First-principles data

According to r2SCAN+rVV10, NaLu3C (P-3m1, trigonal) has a maximum local moment m_max of 0.32 Bohr magnetons, a net magnetization of 0.00 T, an abs(P(E_F)) of 0.0 % and a lowest energy among non-FM spin configurations, referenced to FM of -1 meV per magnetic atom.

At the r2SCAN+rVV10 level, NiHfF8 (C2/m, monoclinic) shows a density of 5.40 g/cm^3, an energy relative to competing phases of 143 meV atom⁻¹ and an atomization energy per atom of 4.59 eV per atom.

According to r2SCAN+rVV10, Tl2HgO2 (I4/mmm, tetragonal) has a calculated E_gap of 0.53 eV.

At the Quantum ESPRESSO (PBE, charged gate) level, Br|Si3|CN at −2% strain with 25×10¹² electrons per cm² shows a bandgap Stark shift of 17 meV, a gate voltage of 1.92 V and a capacitive effective thickness of 1.37 nm.

According to HSE06+D3, Zn2ScO2N (P-3m1, trigonal) has a calculated E_gap of 2.02 eV.

At the r2SCAN+rVV10 level, AsS2 (Pm) shows a net spin moment of 0.00 Bohr magnetons per atom.

According to DFT-PBE, Th2Ni3 (Cmcm, orthorhombic) has an average volume per atom of 19.8 Å^3/atom.

At the r2SCAN+rVV10 level, Ba2AcPb (Fm-3m) shows a density of 6.95 g/cm^3, an energy relative to competing phases of 438 meV atom⁻¹, an atomization energy per atom of 2.97 eV per atom and a N(E_F) of 1.22 per eV per atom.